According to r²SCAN with HSE06 band edges, a substitutional neodymium impurity at the tellurium site in K$_2$TeO$_3$ (potassium tellurate(IV)) (P$\bar{3}$) (in the growth regime where the defect forms most readily) (remark: further charges may be stable) has a formation energy with Fermi level in mid gap of 2.56 eV. According to r²SCAN with HSE06 band edges, F on O's site in Na3AgO2 (Ibam) (in the growth that favours it most) (remark: further charges may be stable) has a formation energy with Fermi level in mid gap of 1.77 eV. According to r²SCAN with HSE06 band edges, the germanium self-interstitial in Zr$_3$GeO$_8$ (I$\bar{4}$2m) (in the growth regime where the defect forms most readily) (remark: further charges may be stable) has a formation energy with Fermi level in mid gap of 4.73 eV. According to r²SCAN with HSE06 band edges, a substitutional fluorine impurity at the oxygen site in monoclinic dysprosium sesquioxide (C2/m) (Wyckoff 4i, x = 0.03, y = 0, z = 0.66, growth conditions giving the defect its lowest formation energy) (remark: further charges may be stable) has a formation energy with Fermi level in mid gap of -1.23 eV. According to r²SCAN with HSE06 band edges, Sn on Al's site in alpha-Al2O3 (R-3c) (in the growth that favours it most) (remark: further charges may be stable) has a formation energy with Fermi level in mid gap of 1.99 eV. At the r²SCAN with HSE06 band edges level, a substitutional fluorine impurity at the oxygen site in K$_4$SnO$_4$ (potassium orthostannate) (P$\bar{1}$) (Wyckoff 2i, x = 0.03, y = 0.8, z = 0.88, growth conditions giving the defect its lowest formation energy) (remark: further charges may be stable) shows a formation energy with Fermi level in mid gap of 0.43 eV. According to r²SCAN with HSE06 band edges, a substitutional dysprosium impurity at the bismuth site in Bi$_2$GeO$_5$ (Cmc2$_1$) (in the growth regime where the defect forms most readily) (remark: further charges may be stable) has a formation energy with Fermi level in mid gap of 0.40 eV. At the r²SCAN with HSE06 band edges level, a substitutional fluorine impurity at the oxygen site in CaSc$_2$O$_4$ (calcium scandium oxide) (Fd$\bar{3}$m) (in the growth regime where the defect forms most readily) (remark: further charges may be stable) shows a formation energy with Fermi level in mid gap of -1.26 eV.